First-principles data

1. O vacancy complexed with added fluorine near the interface of a HfO2 film with its Si(001) substrate, 1.1 Å from the upper (001) face of Si, interface 1, into amorphous HfO2: r2SCAN (remark: one site in one model; not checked against measurements) binding energy (positive if bound) relative to interstitial F 6.0 Å into the amorphous HfO2 (Fermi level at the VBM of Si) 1.92 eV, binding energy (positive if bound) relative to interstitial F 6.0 Å into the amorphous HfO2 (Fermi level at mid-gap of Si) 1.16 eV